[hybrid DFT (HSE06)] orthorhombic cesium palladium rhodium sulfide Cs2PdRh2S4 (Fmmm, orthorhombic): calculated minimum direct band gap = 1.28 eV
[DFT (r2SCAN)] tetragonal TlGdP2O8 (I-4m2, tetragonal): calculated band gap = 2.28 eV
[r2SCAN+rVV10] monoclinic K3H2I3 (C2/m, monoclinic): electron effective mass along [010] = 0.44 m_e, conduction-band effective mass at 24° from the a axis = 0.47 m_e, effective mass of electrons at an angle of 3° to [101] = 0.99 m_e
[r2SCAN+U+rVV10] orthorhombic cesium lithium titanium chloride Cs2LiTiCl6 (Immm, orthorhombic): DOS effective mass md* of the conduction band = 2.7 m_e, effective density of states at the conduction band edge at 300 K = 1.1e+20 cm⁻³, ΔE to next CB (same spin) = 0.03 eV, E_CBM(opposite spin) − E_CBM = 0.66 eV, hole effective mass = 4.3 m_e, hole density-of-states effective mass = 2.4 m_e
[DFT (r2SCAN)] tetragonal intermetallic Y3ScAl4 (P4/mmm, tetragonal): volume per atom = 22.3 Å³ per atom
[DFT (r2SCAN)] monoclinic zirconium titanium carbide ZrTiC (C2/m, monoclinic): zirconium electric field gradient (Vzz) = 1.73 ×10²¹ V/m², electric field gradient asymmetry η at the zirconium nucleus = 0.71, magnitude of e²qQ/h at the Zr site = 7.36 MHz, highest nuclear quadrupole resonance frequency of zirconium = 2.04 MHz, titanium electric field gradient (Vzz) = 1.14 ×10²¹ V/m², electric field gradient asymmetry η at the titanium nucleus = 0.68
[DFT (r2SCAN)] Ca3CePu2N6 (C2/m): DOS effective mass md* of the conduction band = 7.9 m_e, effective density of states at the conduction band edge at 300 K = 5.6e+20 cm⁻³, ΔE to next CB (same spin) = 0.00 eV, E_CBM(opposite spin) − E_CBM = 0.33 eV, hole effective mass = 1.4 m_e, hole density-of-states effective mass = 2.6 m_e
[DFT (r2SCAN)] orthorhombic Sc4SiSe2 (Cmcm, orthorhombic): N_3d(EF) of Sc in states/(eV·Sc atom) = 0.95, N_3p(EF) of Si in states/(eV·Si atom) = 0.078, N_4p(EF) of Se in states/(eV·Se atom) = 0.054
[DFT (r2SCAN)] orthorhombic intermetallic La2In2Sn (Cmcm, orthorhombic): magnetization = 0.031 T, spin polarization P at the Fermi energy = 11 %
[r2SCAN with spin–orbit coupling] CuPt-ordered In2AsP: SO split-off energy = 0.24 eV, magnitude of the valence-band spin splitting = 0.00 meV, magnitude of the conduction-band spin splitting = 0.00 meV
[r2SCAN+U] BaCo3(CO3)4 (R3): total magnetic moment per atom = 0.00 Bohr magnetons per atom
[DFT (r2SCAN)] tetragonal strontium platinum germanide SrPt4Ge2 (P42/mnm, tetragonal): minimum platinum–germanium bond distance d_min = 2.55 Å, minimum strontium–germanium bond distance d_min = 3.08 Å